cobalt acetylacetonate Co(acac)2 on hydroxylated α-Al2O3(0001) with 15.3 bridging OH per nm², molecularly adsorbed at 0.73 per nm²
functional: RPBE-D3//r2SCAN+rVV10
remark: not checked against measurements
adsorption energy (negative if bound): -1.72 eV

Si2H6/hydroxylated m-HfO2(-111), OH density 2.3 nm⁻² terminal and 2.3 nm⁻² bridging, molecularly adsorbed at 0.76 per nm²
functional: HSE06-D3//r2SCAN+rVV10
remark: not checked against measurements
adsorption energy (negative if bound): -0.97 eV

Al(hfac)(CH3)2 adsorbed on Cu(111), hfac: hexafluoroacetylacetonate
functional: r2SCAN+rVV10//rev-vdW-DF2
remark: the same calculation in rev-vdW-DF2 missed its lab check
adsorption energy (negative if bound): -0.83 eV
formation energy (against Al(s), CH4(g), H2O(g), HF(g) and H2(g)): 9.13 eV

RuO2 adsorbed on Ru(0001) precovered with 15.7 Si per nm², 1.02 nm² cell
functional: rev-vdW-DF2
remark: this method missed its lab check on clean surfaces; the layer is metastable
adsorption energy (negative if bound): -6.35 eV
change in adsorption energy from the clean surface (positive if weaker): -1.32 eV

iPrOH adsorbed on Si(100)-(2×1), with one H on each dimer atom, molecularly adsorbed at 0.85 per nm²
functional: RPBE-D3//r2SCAN+rVV10
remark: not checked against measurements
adsorption energy (negative if bound): -0.29 eV

Mo(CO)6 adsorbed on bare bixbyite Y2O3(111), coverage 0.52 per nm², intact
functional: r2SCAN+rVV10
remark: not checked against measurements
adsorption energy (negative if bound): -2.09 eV

acetylacetone (enol) adsorbed on β-Si3N4(0001) with 6.0 OH and 6.0 NH per nm², molecularly adsorbed at 0.67 per nm²
functional: r2SCAN+rVV10
remark: not checked against measurements; the surface is metastable, as it has a lower form
adsorption energy (negative if bound): -0.80 eV

acetic acid adsorbed on hydroxylated monoclinic ZrO2(-111), with 4.5 bridging OH per nm², molecularly adsorbed at 0.75 per nm²
functional: r2SCAN+rVV10
remark: not checked against measurements; at best metastable, as a reacted form is lower in r2SCAN+rVV10; a bond of the surface opens
adsorption energy (negative if bound): -1.54 eV